BaPdPtZn2 in I4mm | linear response in PBEsol | electron-phonon coupling parameter λ_el-ph: 0.28
ordered Mg0.5Zn0.5Ag in Fm-3m | linear response in PBEsol | electron-phonon coupling parameter λ_el-ph: 0.31